Q: What does r²SCAN+U give for triclinic Ca$_{2}$CuF$_{8}$Sr (P$\bar{1}$, #2)?
A: The Ca NQCC (absolute value) is 1.51 MHz, the highest NQR transition frequency for Ca is 0.312 MHz, the main component V$_{zz}$ of the EFG tensor at Cu is -17.9 ×10²¹ V/m², the quadrupole asymmetry parameter for copper is 0.18, the Cu NQCC (absolute value) is 95.0 MHz and the highest NQR transition frequency for Cu is 47.8 MHz.

Task: estimate the r²SCAN+U result for rhombohedral O$_{10}$Th$_{4}$U (R$\bar{3}$m, #166).
Answer: magnitude of the spin contribution to the uranium magnetic moment in the presence of SOC 1.63 Bohr magnetons and total spin magnetization with SOC 1.89 μB per formula unit

Q: What does r²SCAN+U give for orthorhombic FeIn$_{2}$O$_{8}$Te (Cmmm, #65)?
A: The main component V$_{zz}$ of the EFG tensor at Fe is -5.67 ×10²¹ V/m², the quadrupole asymmetry parameter for iron is 0.54, the main component V$_{zz}$ of the EFG tensor at In is 4.82 ×10²¹ V/m², the quadrupole asymmetry parameter for indium is 0.21, the In NQCC (absolute value) is 89.9 MHz and the highest NQR transition frequency for In is 14.9 MHz.

Task: estimate the HSE result for tetragonal AlCoGaO$_{4}$ (P4$_{1}$22, #91).
Answer: magnitude of the largest Co magnetic moment within atomic spheres 2.52 Bohr magnetons

Task: estimate the r²SCAN result for monoclinic AgBaO$_{3}$Y (P2$_{1}$/m, #11).
Answer: Pugh's ratio B/G 4.39, longitudinal wave velocity 4.56 km s⁻¹, S-wave velocity V$_{S}$ 1.91 km s⁻¹, average elastic wave velocity v$_{m}$ 2.16 km s⁻¹, Debye temperature 243 K and amorphous limit of the lattice thermal conductivity 0.66 W/(m K)

Task: estimate the r²SCAN+rVV10 result for orthorhombic As$_{4}$Cs$_{2}$GeMg$_{3}$ (C222, #21).
Answer: b-axis hole effective mass 0.73 m₀, m$_{h}$* along a 1.1 m₀ and m$_{h}$* along c 2.3 m₀

Q: What does r²SCAN give for tetragonal AgPt$_{2}$Zr (P4/mmm, #123)?
A: The ⟨V$_{Bader}$⟩(Zr) is 12.2 Å^3, the ⟨V$_{Bader}$⟩(Pt) is 20.6 Å^3 and the ⟨V$_{Bader}$⟩(Ag) is 15.6 Å^3.

Q: What does r²SCAN give for Au4SnSb3 (Imm2)?
A: The absorption cross section per unit volume of a small sphere in water from 400 to 700 nm is 16 μm²/μm³ and the absorption cross section per unit volume of a small sphere in water from 700 to 1350 nm is 3.1 μm²/μm³.

Task: estimate the r²SCAN+U+rVV10 result for trigonal Br$_{8}$Co$_{2}$CuRb (P$\bar{3}$, #147).
Answer: calculated energy band gap 0.0 eV

Q: What does r²SCAN give for monoclinic CrNiRu (P2$_{1}$/m, #11)?
A: The plasma energy is 2.66 eV, the root-mean-square Fermi velocity is 2.01 ×10⁵ m/s, the ρλ is 16.2 ×10⁻¹⁶ Ω m², the ħω_p,min is 2.44 eV, the maximum plasma frequency is 2.85 eV and the electrical resistivity times electron mean free path (ρ·λ) for transport along the best axis is 13.8 ×10⁻¹⁶ Ω m².

Task: estimate the r²SCAN result for tetragonal Ga$_{3}$La$_{2}$Rh$_{4}$Y (P$\bar{4}$m2, #115).
Answer: R at λ = 450 nm 50 %, R at λ = 550 nm 53 %, R at λ = 633 nm 50 % and R at λ = 650 nm 48 %

Q: What does r²SCAN give for rhombohedral Hf$_{2}$ScZr$_{4}$ (R$\bar{3}$m, #166)?
A: The interband contribution to ε$_{2}$ at 0.5 eV is 62, the interband contribution to ε$_{2}$ at 0.75 eV is 53, the interband contribution to ε$_{2}$ at 1 eV is 46, the interband contribution to ε$_{2}$ at 1.25 eV is 35, the interband contribution to ε$_{2}$ at 1.5 eV is 30 and the interband contribution to ε$_{2}$ at 2 eV is 26.

Task: estimate the r²SCAN result for tetragonal IrMg$_{2}$Si$_{2}$ (P4/mbm, #127).
Answer: R at λ = 450 nm 44 %, R at λ = 550 nm 42 %, R at λ = 633 nm 41 % and R at λ = 650 nm 41 %

Task: estimate the HSE result for orthorhombic AgF$_{4}$LiMg (Imma, #74).
Answer: calculated smallest direct band-gap energy E$_{g}$,dir 4.26 eV and calculated SOC-corrected band gap 4.16 eV

Task: estimate the r²SCAN result for monoclinic CF$_{3}$La$_{6}$N$_{2}$ (C2/m, #12).
Answer: shortest La–N distance 2.51 Å, shortest La–C distance 2.58 Å and shortest La–F distance 2.69 Å

Q: What does r²SCAN give for tetragonal B$_{2}$N$_{2}$NiRhY$_{2}$ (P$\bar{4}$m2, #115)?
A: The (ρλ)_max (worst transport axis) is 15.1 ×10⁻¹⁶ Ω m².